DFT results

PBE+D3(BJ) gives a two-dimensional crystal of Y2Te2Se (two layers, parallel, Te over Te) a binding energy of the two layers of 0.260 J/m².
DFT (PBEsol) gives Mg3Zn3SSe5 (Cm) (2 + 2 superlattice) a hole mass (harmonic mean over directions) of 0.379 m_e.